DFT results

Formula & Case & Theory & Remark & Adsorption energy before reaction (negative if bound) [eV] & Reaction energy (from the separated reactants to the separated products) [eV] & Reaction energy (from the separated reactants to the separated products, at the best site found) [eV] & Reaction energy (from the separated reactants to the adsorbed products, before desorption) [eV] & Desorption energy of the gaseous product [eV] \\
\hline
AlN(10-10), with one NH2 on each top Al and one H on each top N & reaction N-AlMe2* + NH3 → N-AlMe(NH2)* + CH4 (co-reactant's ligand exchange; following N-H* + AlMe3 → N-AlMe2* + CH4; the grafted Al is bonded to one N and one NH2 of the surface), 0.93 nm² cell & RPBE//r²SCAN+rVV10 & not checked against measurements & 0.02 & -0.96 & -1.06 & -0.82 & -0.14 \\